Computed values

DFT-PBEsol predicts that SnBaO2 [P2_1/c, no. 14] has a shortest interatomic distance d_min of 2.059 Å.

PBE+D3(BJ) gives an ordered Sn0.25Si0.75C(11-20) slab [P3m1, no. 156] (8.0 Å film) (remark: doubtful: it includes the strain energy of another functional's geometry) a surface energy γ of 2.33 J/m².